Simulation summary

Q: What does r²SCAN give for Ca3 Cu2 Sb2 Sr1 (P-4m2)?
A: The density is 4.492 g/cm³, the mean distance to the nearest neighbour is 3.228 Å, the lattice constant a is 5.341 Å, the lattice constant c is 7.496 Å, the mean distance from Sr to its 8 nearest neighbours is 3.326 Å and the mean distance from Ca to its 8 nearest neighbours is 3.243 Å.

Q: What does HSE12 give for a neutral P-on-Se antisite (site 2 of 2) in Ge1 P2 Se3 Y6 (P-1) (36 atoms/cell)?
A: The density of states within about 0.4 eV of the Fermi level is 0.215 states/eV per atom.

Task: estimate the HSE06 result for a neutral missing O atom (site 5 of 6) in Nb1 O6 Sn1 Ta1 (Cm) (27 atoms/cell).
Answer: calculated widest gap near the Fermi level 2.415 eV and calculated gap between filled and empty levels 2.415 eV

Q: What does HSE06 give for Pb6 S1 Te5 (P-3m1)?
A: The calculated widest gap near the Fermi level is 1.054 eV and the calculated gap between filled and empty levels is 1.054 eV.

Q: What does HSE06 give for a neutral missing La atom in Cu2 La1 Ni3 (P6/mmm) (relative to the pure elements, supercell of 36 atoms) (remark: doubtful: it includes the strain energy of another functional's geometry)?
A: The formation energy is 3.74 eV.

Q: What does HSEsol give for a (10-10)-oriented surface of Co2 Pd1 (P-62m) (thickness t = 3.9 Å)?
A: The calculated band gap is 0.00 eV.

Task: estimate the GGA-PBEsol result for the (001) surface of Co2C (Pnnm) (4.3 Å film).
Answer: work function 5.04 eV

Q: What does r²SCAN give for Fe6InGe (P4/mmm)?
A: The volume is 13.0 Å³ per atom.